Relaxed structures from a DFT study of N on O's site near the interface of amorphous Al2O3 on amorphous InGaZn4O7

They can include metastable forms and reference structures, such as a clean host or a free molecule. Learned potentials proposed many of the starting structures, and made any amorphous part.

A periodic cell (Al104Ga22In22NO309Zn88, charge -1), relaxed in HSE06:
546
Lattice="11 11 0 -11 11 0 0 0 25.5228" pbc="T T T"
Zn 3.556 4.376 0.038
Al -7.378 12.335 0.005
Al 3.63 12.347 0.021
Zn 3.571 15.397 0.044
Zn 0.559 1.352 0.148
O -2.436 7.754 0.16
Zn 0.564 12.334 0.204
O -5.487 14.88 0.178
O 5.521 14.897 0.165
O -2.439 18.746 0.159
Al -0.314 4.583 0.314
Al -0.31 15.581 0.339
Zn 2.227 7.002 0.395
Zn -0.487 7.907 0.433
Zn -5.917 8.633 0.361
Zn 5.096 8.621 0.364
Zn 2.223 17.976 0.372
Zn -0.489 18.895 0.442
Ga -4.353 11.488 0.5
Ga 6.647 11.484 0.504
O -3.992 9.721 0.558
O 7.006 9.716 0.558
In -3.438 5.818 0.666
In -3.421 16.811 0.674
O -7.804 8.847 0.763
O 3.213 8.851 0.762
O 2.989 5.606 1.407
O -5.006 7.203 1.403
O 6.009 7.186 1.416
Zn -2.379 13.274 1.429
Zn 8.616 13.281 1.411
O 2.99 16.613 1.421
O -7.045 12.838 1.665
O 3.965 12.85 1.683
O -0.561 1.543 1.784
O -0.565 12.543 1.832
O -3.234 3.956 2.048
O -0.133 4.463 2.095
O 0.877 7.6 2.09
In -3.256 8.445 2.096
In 7.75 8.437 2.096
O -4.126 12.343 2.103
O 6.87 12.344 2.105
O -3.226 14.966 2.058
O -0.133 15.473 2.121
O 0.876 18.589 2.091
In -5.281 14.176 2.271
In 5.719 14.184 2.256
Zn 4.458 6.497 2.376
Zn 4.458 17.522 2.374
O -2.398 6.561 2.518
O -2.348 17.569 2.538
Zn 1.354 5.688 2.556
Zn -8.624 8.89 2.605
Zn 2.38 8.924 2.606
Zn 1.367 16.687 2.579
Zn 10.714 10.879 2.739
Zn -0.245 10.876 2.815
O -1.466 9.353 2.924
O 1.697 10.701 2.939
O -1.451 20.337 2.904
O -9.317 10.678 3.006
Ga -7.935 11.956 3.036
Ga 3.062 11.955 3.048
Zn 0.325 2.774 3.131
Zn 0.334 13.776 3.159
O 4.838 4.838 3.296
O 4.854 15.865 3.287
Zn -0.503 7.706 3.541
Zn -0.504 18.688 3.538
In -2.083 4.81 3.618
O -7.208 7.91 3.618
O 3.802 7.915 3.589
O -4.054 9.581 3.611
O 6.973 9.588 3.604
In -2.05 15.809 3.63
O 2.174 2.443 3.752
O 2.179 13.441 3.79
O -6.608 11.011 3.855
O 4.393 11.014 3.865
Zn -4.691 11.632 3.865
Zn 6.288 11.654 3.874
O -5.395 13.511 4.345
O 5.557 13.557 4.342
O 1.947 5.476 4.426
Zn -5.702 8.92 4.447
Zn 5.321 8.906 4.412
O 1.962 16.455 4.446
Ga -2.375 9.998 4.569
Ga 8.647 10.009 4.556
In 3.439 14.839 4.631
O -0.822 3.358 4.653
In 3.381 3.856 4.669
O 10.282 11.145 4.727
O -0.785 14.385 4.688
Zn -5.266 5.689 4.816
O -0.746 11.155 4.773
Zn -5.232 16.657 4.802
O 0.884 8.381 4.869
O 0.924 19.373 4.859
O -1.048 6.269 4.95
Zn 2.579 7.35 5.032
O -1.028 17.294 5.004
Zn -9.965 10.323 5.104
Zn 2.609 18.303 5.079
O -3.438 5.007 5.263
O 7.7 11.437 5.326
O -3.401 15.997 5.272
Zn 0.899 10.295 5.4
O -3.33 11.393 5.374
O -4.701 7.347 5.536
O 6.334 7.325 5.503
In 0.358 4.806 5.686
O -2.106 8.575 5.699
In 0.388 15.823 5.737
O -2.078 19.611 5.726
Zn 4.216 11.344 5.78
Zn -6.737 11.435 5.751
Ga -2.929 6.837 5.876
Zn -1.581 12.532 5.944
Zn 9.413 12.543 5.897
Ga -2.89 17.852 5.876
O -6.328 15.584 6.057
O 4.625 15.628 6.08
O -5.878 9.726 6.207
O 5.214 9.717 6.162
O -8.605 11.173 6.183
In -4.542 14.182 6.174
In 6.426 14.202 6.19
O 2.382 11.185 6.28
O 1.793 3.519 6.547
In -0.325 7.892 6.586
In -0.273 18.935 6.582
O 1.809 14.595 6.683
O 3.226 7.807 6.779
O 3.237 18.724 6.847
Zn 6.672 10.836 6.906
Zn 1.489 1.611 7.006
Zn -4.343 10.773 6.952
O -5.621 12.434 7.029
O 5.357 12.445 6.983
Zn 1.547 12.673 7.068
O 8.183 13.457 7.147
Zn -5.692 8.121 7.241
Zn 5.257 8.101 7.176
O -2.812 13.432 7.157
O 0.518 6.134 7.349
O 0.558 9.556 7.385
O 0.549 17.157 7.417
O -0.332 1.4 7.543
Zn -8.267 9.575 7.463
Zn 2.603 9.528 7.637
O -0.29 12.513 7.598
O 0.73 20.399 7.554
O -2.302 6.883 7.676
O -2.283 17.918 7.702
Zn 4.713 5.07 7.957
Zn 4.66 16.122 7.962
Zn 2.345 6.738 8.112
O -4.709 15.035 8.179
O 6.229 15.048 8.183
Zn 2.304 17.809 8.246
Ga 1.944 3.821 8.423
Zn -1.295 2.829 8.528
O -5.43 6.756 8.544
O 5.601 6.761 8.501
O -4.168 9.627 8.497
O 6.81 9.742 8.475
Ga 1.966 14.858 8.537
Zn -6.769 12.183 8.585
Zn 4.265 12.221 8.572
Zn -1.306 13.876 8.558
Zn 0.016 21.808 8.639
Zn -0.008 10.884 8.678
O 3.066 5.137 8.847
O -8.476 13.105 8.823
Zn -4.007 13.351 8.813
Zn 7.031 13.419 8.831
Zn -3.678 16.634 8.801
Zn -3.733 5.642 8.865
Zn -0.827 5.698 8.868
O -7.169 10.299 8.909
O 3.844 10.353 8.926
O 2.58 13.155 8.905
Zn -0.74 16.73 8.964
In 8.289 8.509 9.119
O 3.106 16.146 9.124
O 0.301 3.942 9.218
In -2.57 8.479 9.187
O -2.268 4.466 9.366
O 2.11 8.081 9.447
O 0.4 15.026 9.444
O -2.204 15.488 9.352
O 9.489 10.103 9.708
O -1.507 10.185 9.74
O -5.321 12.406 9.942
O 5.708 12.452 9.932
O 2.383 18.741 9.878
O -0.716 7.255 10.048
Zn -5.244 10.241 10.115
Zn 5.681 10.238 10.069
O 8.588 13.05 10.111
O -2.44 13.068 10.102
O -9.848 10.977 10.246
O 1.163 11.023 10.264
O -0.532 18.12 10.286
O -3.497 7.101 10.433
Zn 5.488 7.164 10.393
Zn -5.485 7.302 10.403
O -3.476 18.083 10.403
Ga 1.006 7.349 10.724
In -8.149 9.636 10.684
In 2.838 9.653 10.689
Ga 8.523 11.354 10.793
Ga -2.431 11.406 10.877
In -8.867 12.715 10.932
In 2.161 12.728 10.983
Ga -2.556 3.714 11.14
Ga -2.588 14.697 11.119
Ga 1.106 18.274 11.078
Zn 0.344 4.393 11.213
O 4.718 8.791 11.157
O -6.236 8.874 11.243
Zn 3.479 16.133 11.242
O 1.618 5.775 11.368
Zn -0.212 9.997 11.431
O 7.133 10.393 11.385
Ga -5.633 13.492 11.391
Ga 5.425 13.515 11.391
O -7.33 14.174 11.373
O -4.403 14.893 11.394
O 6.629 14.925 11.393
Zn 0.4 15.43 11.404
Zn -0.229 20.954 11.37
O -3.838 10.471 11.457
O 3.719 14.212 11.501
Zn -2.026 17.964 11.716
O -1.392 5.002 11.848
Zn 3.339 5.068 11.845
Zn -2.047 6.973 11.755
O -7.562 11.333 11.824
O 3.512 11.347 11.806
O 1.226 8.752 11.915
O -1.415 15.947 11.864
O -6.049 6.162 11.967
O 4.968 6.162 12.038
O 1.2 19.832 12.041
O 0.656 2.669 12.064
O 1.714 16.79 12.076
O 9.72 11.353 12.187
O -1.18 11.468 12.207
O 0.744 13.691 12.171
O -1.548 8.693 12.582
O -1.59 19.63 12.668
Zn -4.493 5.348 12.801
Zn -4.516 16.279 12.828
O -2.47 2.689 12.93
Zn 4.851 7.965 12.936
O -2.54 13.649 12.924
Zn -6.266 7.879 12.979
Zn 7.809 9.655 13.043
Ga -0.797 1.9 13.055
Zn -3.211 9.59 13.057
O 5.676 12.684 13.127
Ga -0.8 13.02 13.144
O -5.43 12.673 13.169
Al -6.967 11.596 13.427
Al 4.167 11.614 13.391
O -2.975 6.278 13.639
Zn 0.142 8.515 13.619
O -3.011 17.246 13.651
Zn 0.036 19.603 13.692
O 2.96 4.6 13.834
Zn -1.153 5.423 13.807
Zn -1.329 16.337 13.814
O 3.015 18.576 13.898
O 3.228 7.631 13.999
Zn 1.504 2.893 14.083
O -4.678 8.374 14.1
O 6.399 8.407 14.104
Ga -3.883 13.369 14.133
Ga 7.164 13.463 14.133
Zn 1.591 13.741 14.138
Zn 4.343 14.309 14.088
Al 2.028 17.104 14.052
O -7.925 12.761 14.232
Zn -6.676 14.24 14.197
O 4.299 10.094 14.312
O 3.215 12.725 14.255
O 2.748 15.468 14.25
O 0.246 17.706 14.267
O 0.184 1.3 14.416
O 0.078 6.822 14.401
O -6.808 10.065 14.365
O -0.432 14.812 14.406
O -4.788 15.032 14.407
O 6.209 15.093 14.359
O -0.253 3.875 14.462
O 0.188 12.354 14.48
O -3.784 10.67 14.632
O 7.243 10.715 14.62
O 1.294 9.745 14.701
Al 2.973 6.097 14.767
O 1.234 20.674 14.83
Al 2.905 9.092 14.937
Al -3.471 7.345 14.988
Al -8.153 8.965 14.959
Al -3.435 18.353 14.985
Al -5.232 9.806 15.248
Al 5.827 9.828 15.257
Al -10.639 11.046 15.547
Al 0.403 11.035 15.528
O -3.187 12.886 15.806
O 7.843 12.933 15.803
O -1.984 18.836 15.889
O 4.328 5.621 15.968
O -2.207 8.016 15.979
O 9.715 10.441 15.954
O -1.235 10.485 15.984
Al -2.85 11.17 16.007
Al 8.141 11.221 16.013
O 4.345 16.702 16.032
O 1.851 17.034 16.017
Al 0.359 6.7 16.117
Al -0.2 14.803 16.118
Al -5.03 15.786 16.063
Al 5.904 15.799 16.073
Al 0.225 17.735 16.084
Al -0.113 3.928 16.185
O -4.233 6.4 16.237
O 4.613 14.264 16.181
Al 2.984 15.45 16.166
O -4.278 17.421 16.196
O 1.572 3.169 16.344
N 1.962 5.876 16.265
O -6.439 14.222 16.258
O 1.524 14.277 16.277
Al 2.992 4.234 16.532
O -7.852 8.447 16.601
O 3.186 8.629 16.581
O -5.664 11.21 16.573
O 5.368 11.2 16.571
O -0.845 16.447 16.636
O -0.878 5.53 16.67
O -4.83 8.904 16.711
O 6.359 8.922 16.697
O -3.576 4.21 16.986
Al -1.246 9.006 16.975
O 1.004 11.53 17.025
O -3.559 15.198 16.988
Al -1.269 19.992 16.974
O 0.361 8.253 17.055
O -10.12 11.487 17.094
Al 4.877 12.808 17.136
O 0.329 19.219 17.078
Al -6.148 12.763 17.215
O -1.069 2.978 17.264
O -1.132 13.928 17.258
Al 3.487 17.515 17.407
Al 3.405 6.383 17.538
Al 1.659 13.003 17.529
Al -3.005 13.563 17.523
Al 8.016 13.614 17.523
Al 1.575 1.927 17.628
Al -2.428 5.422 17.566
Al -2.372 16.358 17.596
O -3.265 10.951 17.737
O 7.748 10.985 17.745
Al -4.598 7.471 17.781
Al 6.4 7.459 17.773
Al 1.95 8.731 17.814
Al 1.91 19.682 17.848
Al -4.935 10.23 17.972
Al 6.084 10.246 17.982
O -7.727 12.521 18.007
O 3.323 12.554 17.968
O 3.074 15.739 17.952
O 3.257 4.63 18.209
O -4.798 13.37 18.241
O 6.207 13.366 18.222
O 5.01 6.535 18.412
O -6.008 6.604 18.455
O -3.233 17.581 18.547
O -3.255 6.61 18.594
O 2.39 18.21 18.629
O 2.448 7.293 18.68
O -1.462 9.456 18.69
O -1.491 20.449 18.682
O -8.779 10.042 18.883
O 2.208 10.072 18.892
O 1.11 13.927 18.93
O 1.107 2.917 19.014
O 8.837 12.902 19.044
Al -0.79 3.113 19.118
O -1.854 4.591 19.128
O -4.98 8.839 19.111
O 5.968 8.808 19.072
O -2.183 12.882 19.06
Al -0.776 14.066 19.113
O -1.819 15.571 19.145
Al -2.048 11.126 19.238
Al 8.95 11.147 19.23
O 5.103 11.136 19.337
O -5.892 11.158 19.328
Al -7.657 11.329 19.311
Al 3.34 11.364 19.282
Al 2.517 15.184 19.498
Al 2.549 4.134 19.741
Al 5.746 14.103 19.733
Al -5.224 14.089 19.77
O -4.564 4.699 20.065
O 1.131 5.338 20.073
Al -5.82 5.936 20.073
Al 5.188 5.928 20.07
Al -0.984 8.518 20.081
O 3.949 14.103 20.119
O -4.544 15.695 20.078
O 1.135 16.286 20.077
Al -0.992 19.517 20.074
Al -2.847 5.651 20.162
O 0.734 8.432 20.216
O -7.003 14.022 20.227
Al -2.832 16.634 20.165
O 0.731 19.413 20.183
O -0.311 11.267 20.288
O 10.694 11.268 20.289
Al 2.031 17.954 20.338
Al 1.991 7.011 20.36
O -1.66 7.007 20.471
Al -9.816 10.144 20.466
Al 1.187 10.171 20.455
O -1.7 18.021 20.457
Al -5.939 8.625 20.574
Al 5.047 8.644 20.574
O -3.208 10.802 20.57
O 7.778 10.829 20.561
O 3.565 16.574 20.639
O 3.6 5.541 20.688
O -8.531 11.395 20.84
O 2.464 11.442 20.828
Al -4.857 11.313 20.853
Al 6.123 11.348 20.87
O -0.459 14.023 20.948
O -0.515 3.07 20.967
O -7.669 8.318 20.98
O 3.331 8.328 21.004
O -5.137 7.142 21.197
O 5.857 7.15 21.184
O -4.987 13.042 21.183
O 5.911 13.07 21.157
Al 0.492 4.439 21.42
Al 0.576 15.355 21.432
Al -0.251 1.462 21.668
O -1.468 9.192 21.662
O -5.687 9.978 21.655
O 5.317 9.985 21.66
Al -0.243 12.43 21.689
O -1.472 20.194 21.655
Al -6.596 13.564 21.919
Al 4.263 13.626 21.856
O 2.117 3.82 21.974
O -2.648 5.572 22.026
O 2.193 14.761 22.047
O -2.615 16.549 22.026
O 1.84 17.632 22.14
O 1.843 6.65 22.152
Al -1.963 7.312 22.194
Al -2.571 10.489 22.243
Al 8.427 10.501 22.23
Al -1.969 18.299 22.189
O -10.046 10.072 22.4
O 0.95 10.105 22.395
Al 3.282 5.328 22.518
O -1.755 12.135 22.541
O 9.251 12.139 22.541
Al 3.285 16.327 22.509
Al -8.641 11.311 22.619
Al 2.356 11.334 22.617
Al -8.01 8.051 22.747
Al 3.001 8.057 22.765
O -7.002 12.112 22.808
O 3.974 12.15 22.796
O 4.715 15.078 22.821
O 1.088 1.634 22.912
O 1.073 12.637 22.947
O -6.28 15.048 22.858
O -0.252 4.866 22.969
O -3.363 7.947 23.004
O 7.636 7.928 23.003
O -4.143 11.297 23.013
O 6.851 11.325 22.985
O -0.212 15.807 22.967
Al -5.014 7.207 23.08
Al 5.984 7.205 23.081
O -6.779 6.81 23.164
O 4.225 6.803 23.176
Al -2.074 4.612 23.348
O -0.556 7.506 23.281
Al -2.042 15.585 23.347
O -0.559 18.485 23.265
Al -0.372 9.315 23.388
Al -5.914 10.533 23.389
Al 5.077 10.558 23.383
O -3.443 14.378 23.409
O 7.551 14.384 23.398
Al -0.383 20.298 23.382
O -7.726 9.819 23.478
O 3.275 9.834 23.48
Al 7.901 12.666 23.548
Al -3.097 12.655 23.554
Al 1.647 3.274 23.73
Al 0.823 6.367 23.662
Al 0.824 17.35 23.654
Al 1.65 14.272 23.78
O -2.019 9.948 23.908
O 8.967 9.942 23.896
Al -4.947 15.215 24.032
Al 6.039 15.217 24.002
O 2.271 5.069 24.067
O -5.244 8.851 24.083
O 5.759 8.856 24.08
O 2.277 16.09 24.087
O -4.446 5.872 24.205
O 1.951 7.862 24.226
O -4.448 16.873 24.217
O 1.941 18.856 24.213
Al -3.291 8.889 24.55
Al 7.702 8.88 24.545
O -7.989 13.729 24.733
O 3.027 13.747 24.763
Al -8.884 9.555 24.985
Al 2.129 9.571 24.994
O 0.388 3.172 25.054
O -1.933 4.743 25.125
O 0.311 9.529 25.096
O -5.948 11.386 25.084
O 5.057 11.401 25.078
O 0.404 14.164 25.11
O -1.92 15.735 25.125
O 0.297 20.515 25.093
O -2.987 12.473 25.274
O 8.008 12.467 25.266
O 0.349 6.153 25.421
O -8.832 11.32 25.42
O 2.181 11.331 25.43
O 0.34 17.148 25.419
